First-principles data

* (111) MgAgAs-type HfNiSn surface, spin-paired calculation: DFT-r2SCAN surface formation energy 2.0 J/m2